HSE06 run on wurtzite ZnO [P63mc], Cu on Zn's site, net spin 2 μB at charge +1 and 1 μB at charge 0 finished: mass-weighted displacement ΔQ between the charge states (+1/0) = 1.80 amu^½ Å, largest displacement of an atom between the charge states (+1/0) = 0.15 Å